{"formula": "marcasite-type FeSe2", "sg": "Pnnm", "case": "(010) surface, no spin", "xc": "r²SCAN+rVV10", "surface energy per unit area [J m-2]": 1.38}
{"formula": "AgCuO2(100) surface", "sg": "C2/m", "xc": "r²SCAN", "surface energy per unit area [J m-2]": 0.28}